Calculated properties

Calculations on the Si-N pair (Si on Al's site and interstitial N) in Al (space group Fm-3m) (108-site supercell) with RPBE on rescaled r2SCAN geometries (remark: not checked against measurements; takes r2SCAN's k-mesh correction, which is too large for this functional; only an order of magnitude, with no vibrational entropy) yield a log10 of the equilibrium pairing constant (the pairs' concentration over the product of the lone atoms', all per host atom, in dilute solution at 100 °C) of 1.6 and a log10 of the equilibrium pairing constant (the pairs' concentration over the product of the lone atoms', all per host atom, in dilute solution at 400 °C) of 1.4.